First-principles data

1. AuInLiMg in F4̄3m: DFT-r2SCAN second-highest principal plasma energy divided by the highest 1
2. Ba₂Bi₃KO₉ in P3̄m1: DFT-r2SCAN second-highest principal plasma energy divided by the highest 0.88, mean interband contribution to Im ε between 800 and 2500 nm 1.5, mean absorption cross section per unit volume of a small sphere in water at wavelengths from 700 to 1350 nm 42.2 μm² per μm³, mean absorption cross section per unit volume of a small sphere in water at wavelengths from 400 to 700 nm 8.1 μm² per μm³
3. cubic perovskite MoO₃Sr: DFT-r2SCAN second-highest principal plasma energy divided by the highest 0.38, redness minus yellowness (a* − b*) -65
4. NbSSe in P6₃mc: r2SCAN+rVV10 second-highest principal plasma energy divided by the highest 1
5. Au₂InLi₄Sn in I4̄2d: DFT-r2SCAN second-highest principal plasma energy divided by the highest 1
6. ClHLu in P4/nmm: r2SCAN+rVV10 second-highest principal plasma energy divided by the highest 1
7. BiSn₂Te₂ in I4/mmm: DFT-r2SCAN (remark: only rough, in a semimetal) second-highest principal plasma energy divided by the highest 0.98
8. CsCl-type PtSc: DFT-r2SCAN second-highest principal plasma energy divided by the highest 1, mean interband contribution to Im ε between 800 and 2500 nm 5.8, mean absorption cross section per unit volume of a small sphere in water at wavelengths from 700 to 1350 nm 5.4 μm² per μm³, mean absorption cross section per unit volume of a small sphere in water at wavelengths from 400 to 700 nm 32.8 μm² per μm³